First-principles data

InGaAl2O6 in Cm, No. 8 was studied in vdW-DF-C09 (remark: doubtful: the cell and its end members may not have kept one structure), where its mixing energy relative to GaAlO3 and InAlO3 in the Cm structure equals -12.31 meV per atom.